With hybrid DFT (HSE06), we obtain for Cs<sub>4</sub>Rb<sub>4</sub>Te<sub>3</sub>Se (I4mm) (remark: doubtful: it includes the strain energy of another functional's geometry) a CsRbTe–CsRbSe mixing energy (P4/nmm endmembers as reference) of 4.642 meV atom⁻¹.